Simulation summary

MgHg2ZnTe4 (space group P3m1) / PBEsol / bulk modulus: 41 GPa
Nb2GaP (space group R-3m), on the lattice of Zr2GaP / WC / density of states within about 0.2 eV of the Fermi level: 0.708 states/eV per atom / mean Fermi velocity: 3.541 10⁵ m/s